Calculations on Ag3Ni2O4 in P63/mmc with DFT-r2SCAN yield a magnetic polarization J of 0.22 T and a spin polarisation P(EF) of 90 %. With DFT-r2SCAN, we obtain for SrTi4(AsO4)6 in R-3 a highest polar LO phonon frequency of 1031 cm⁻¹. With HSE06+SOC, we obtain for holes in cesium lead bromide in P4/mbm a largest ratio of power factor to scattering time at 300 K of 1.7 ×10¹⁰ W/(m K² s), a largest ratio of power factor to scattering time at 600 K of 4.8 ×10¹⁰ W/(m K² s) and a largest ratio of power factor to scattering time at 900 K of 11 ×10¹⁰ W/(m K² s). Calculations on OII-hafnium oxide with DFT-r2SCAN yield a per-axis rms displacement of Hf atoms from equilibrium at 298 K of 0.054 Å and a per-axis rms displacement of O atoms from equilibrium at 298 K of 0.069 Å. With r2SCAN+rVV10, we obtain for RbSmTe2 in R-3m a constant-volume specific heat capacity at 298 K of 0.200 kJ/(kg K). With r2SCAN+rVV10, we obtain for ZrNBr in Pmmn (at 300 K) a lattice contribution to the thermal conductivity along a within one grain of size 100 nm of 9.5 W m-1 K-1, a lattice contribution to the thermal conductivity along b within one grain of size 100 nm of 6.9 W m-1 K-1 and a single-grain lattice thermal conductivity κl (c axis, 100 nm grain) of 0.50 W m-1 K-1. Calculations on conduction electrons in CdSnAsP in Cc with r2SCAN+SOC (remark: The undoped crystal's own electrons and holes change the coefficient by 10 μV/K or more up to 10¹⁸ per cm³ at 900 K, and the second set's often at heavier doping and lower temperature too. Those values hang on the gap, and on giving electrons and holes the same relaxation time. r2SCAN usually makes a gap too narrow. HSE06 gives these bands a gap of 0.74 eV) yield a largest ratio of power factor to scattering time at 300 K of 0.75 ×10¹⁰ W/(m K² s), a largest ratio of power factor to scattering time at 600 K of 2.1 ×10¹⁰ W/(m K² s) and a largest ratio of power factor to scattering time at 900 K of 5.4 ×10¹⁰ W/(m K² s). Calculations on Ba3Sb2 in P-3m1 with r2SCAN+rVV10 (remark: without LO-TO splitting) yield an ω_max(Γ) of 115 cm⁻¹. With r2SCAN+U, we obtain for MnOF2 in P21/c (remark: may be too low, without LO-TO splitting) a phonon cutoff frequency of 1355 cm⁻¹. With DFT-r2SCAN, we obtain for Sm2Tc2O7 in Fd-3m (at 600 K) a cubic-to-harmonic force ratio in percent at classical thermal displacements of 20, a percentage contribution of four-phonon processes to the scattering of heat-carrying phonons of 18 and a percent of lattice heat conduction due to interband phonon tunneling of 27. With r2SCAN+SOC, we obtain for holes in Se2S in C2 a thermopower S with 1e+18 carriers/cm³ at 600 K of 686 uV/K, a thermopower S with 1e+19 carriers/cm³ at 600 K of 488 uV/K, a thermopower S with 1e+20 carriers/cm³ at 600 K of 292 uV/K and a thermopower S with 1e+21 carriers/cm³ at 600 K of 109 uV/K. Calculations on Cu2F5 in C2/c (at a temperature of 300 K) with DFT-r2SCAN yield a frequency below which phonons contribute 50% of κL of 64 cm⁻¹ and a frequency below which phonons contribute 90% of κL of 195 cm⁻¹. With r2SCAN+rVV10 and r2SCAN, we obtain for Ga4SnSb2Se in I-42m (remark: signs depend on the cell's orientation) a piezoelectric coefficient d14 of -9.3 pC/N and a piezoelectric coefficient d36 of -7.7 pC/N. Calculations on CsBr3 in Pnma with r2SCAN+rVV10 yield a F_vib(50 K) of 12 meV per atom, a F_vib(100 K) of 1 meV per atom, a F_vib(200 K) of -36 meV per atom, a F_vib(298 K) of -86 meV per atom, a F_vib(600 K) of -283 meV per atom and a F_vib(1000 K) of -603 meV per atom. Calculations on germanium diselenide in Fdd2 with r2SCAN+rVV10 and r2SCAN (remark: signs depend on the cell's orientation) yield an e15 of 0.08 C/m², an e24 of 0.05 C/m², an e31 of 0.17 C/m², an e32 of -0.06 C/m² and an e33 of 0.06 C/m². With DFT-r2SCAN, we obtain for the O 1s core level of pseudowollastonite-type SrGeO3 in C2/c (reference: IrO2, in space group 136) an electron binding energy with the valence band edge Ev taken as zero of 528.42 eV, a core-level shift of -1.58 eV, an initial-state shift of -3.76 eV and a core-level shift due to final-state effects of 2.18 eV.